compound; case; theory; remark; result
sapphire (Al2O3); vacancy–hafnium complex (V_Al–Hf_Al), Q = +2, S = 2, ~C1; DD-PBE0 on HSE06 geometries; the ground state is unsure; "total spin-up minus spin-down population of the Al atoms -0.07 electrons; total spin-up minus spin-down population of the Hf atoms 0.00 electrons; total spin-up minus spin-down population of the O atoms 4.07 electrons"
fluorinated (111) surface of cubic bixbyite In2O3, 3.4 F atoms/nm²; ligand transfer F* + SnCl4 → Cl* + SnFCl3, which hands Cl to a top In atom (originally bonded to 3 O and 3 F), 1.78 nm² supercell; transition-state theory on rev-vdW-DF2//r2SCAN+rVV10; "r2SCAN+rVV10 missed its lab check on barriers; a higher saddle may lie on the way; the barrier may be largely the molecule's release from another site; the products lie above the transition state; the reagent may bind far more strongly at the surface's O"; "log10 of the rate constant (s⁻¹) from the adsorbed state at 150 °C -1.6; log10 of the rate constant (s⁻¹) from the adsorbed state at 250 °C 1.3; log10 of the rate constant (s⁻¹) from the adsorbed state at 350 °C 3.3"
HCOOH* → HCO* + OH* over Ru(0001) precovered with 4-isopropyltoluene at 0.6 nm⁻²; 1.59 nm² cell, cymene: p-cymene; harmonic transition-state theory on rev-vdW-DF2; "this method missed its lab check on clean surfaces' barriers; any barrier to entering the layer is left out"; log10 of the reactive sticking coefficient at 300 °C, neglecting site blocking by the layer -0.3
amorphous InGaZnO_x (In/Ga/Zn molar ratio 2/1/2); "O atom (bonded to 2 Ga and 1 Zn; 2.69 Å from the defect) at an O vacancy holding two H (charge 0; as two H on metals; the missing O was bonded to 1 In, 1 Ga and 1 Zn; nearest metals Ga at 1.7 Å, Zn at 2.1 Å, In at 2.2 Å, Zn at 3.4 Å and Ga at 3.5 Å)"; HSE06 on r2SCAN geometries; "such values missed their lab check; a learned potential made the glass"; NQCC C_Q for ¹⁷O 3.21 MHz
gaseous BCl2(iPr-amd); name: dichloro(N,N'-diisopropylacetamidinato)borane; B2GP-PLYP-D3(BJ)//ωB97X-D3(BJ); not checked against measurements; "IP_vert 8.40 eV; adiabatic IE 8.10 eV; adiabatic electron affinity (EA_a) 0.03 eV; VDE (anion) 1.46 eV"
Sc-decorated Σ9 (114)[1-10] symmetric tilt grain boundary in bcc Mo; 1.19 solute atoms/nm²; DFT (PBEsol); the same calculation in r2SCAN missed its lab check; segregation energy at the most favorable segregation site, referenced to the lowest-energy bulk Mo site (negative means segregation is favorable) -1.26 eV
reaction cod* → cyclo[CH2CH2CHCHCH2CHCHCH]* + H* on Pt(111); cod: 1,5-cyclooctadiene; harmonic transition-state theory on RPBE//rev-vdW-DF2; -; "log₁₀ of the forward rate constant k_f (s⁻¹) at 200 °C 6.9; log₁₀ of the forward rate constant k_f (s⁻¹) at 300 °C 8.0; log₁₀ of the forward rate constant k_f (s⁻¹) at 400 °C 8.8; log10 of the site-normalized backward rate constant in s⁻¹ at unit coverages, 300 °C 5.9; common logarithm of the reaction probability per molecule striking the surface from the gas at 300 °C -10.1"
gas-phase abstraction from NbF5 by GeH3 to form NbF4 and GeH3F; -; r2SCAN-D4//ωB97X-D3(BJ); "the same calculation in ωB97M-V missed its lab check on activation energies; the saddle lies below the separated products"; enthalpy of the doublet transition state relative to the separated reactants at 298 K 6.6 kJ mol⁻¹
amorphous InGaZnO_x (In/Ga/Zn molar ratio 2/1/3); "In atom (with a share of the trapped electrons; neighbours O at 2.18, 2.20, 2.27 and 2.34 Å; nearest metal Zn at 2.80 Å; 4.44 Å from the defect) at interstitial H (charge -1; as a hydroxyl; nearest metals Zn at 2.3 Å, Zn at 2.3 Å, Zn at 2.5 Å, Zn at 2.6 Å and Zn at 2.8 Å)"; LAK ΔSCF on r2SCAN geometries; "not checked against measurements; a learned potential made the glass; metals trap two of the electrons, and in HSE06 such forms are almost never as stable as charge +1; includes a lasting rearrangement of the glass; without the cell's charged background, about 0.2 eV higher per unit of positive charge"; In 3d core-level binding energy shift relative to the In average in the defect-free film -0.10 eV
MoF6 adsorbed on the CH3-precovered Si-terminated Mo3Si(110) surface (5.9 CH3/nm²); supercell area of 1.35 nm²; RPBE//rev-vdW-DF2; "the same calculation in rev-vdW-DF2 missed its lab check on clean surfaces; the layer rearranges into a higher form than its reference, and a lower one may exist"; "E_ads (negative if bound) 0.10 eV; change in adsorption energy relative to the clean surface (positive = weaker binding) 1.36 eV"
oxidation of the Si–Ge bond in the SiGe cluster model Si(OH)2F-GeH3 by HO2⁻ in water; microsolvated by 3 additional H2O, c(etchant) = 1 mol/L, oxidation in multiple steps; LC-ωPBE-D3(BJ)/SMD//B3LYP-D4; this method missed its lab check; "Gibbs free energy of the reactant complex relative to the separated reactants at 25 °C -18.3 kJ mol⁻¹; Gibbs free energy change for forming the intermediate adduct from the separated reactants at 25 °C -18.8 kJ mol⁻¹; ΔG(TS2) vs. separated reactants (Ge–O forming, Si–Ge and O–O breaking, 25 °C) 31.0 kJ mol⁻¹; ΔG(separated reactants → product complex) at 25 °C -475.8 kJ mol⁻¹"
amorphous In-Ga-Zn oxide (In:Ga:Zn = 1:1:2); "O atom (bonded to 2 In and 2 Zn; 3.03 Å from the defect) at an O vacancy (charge 0; the missing O was bonded to 2 In and 2 Zn; nearest metals Zn at 1.6 Å, In at 1.9 Å, In at 2.4 Å, Zn at 2.6 Å and Ga at 3.3 Å)"; r2SCAN meta-GGA; "such values missed their lab check; a learned potential made the glass"; "NQCC C_Q for ¹⁷O 2.82 MHz; η (EFG) 0.59"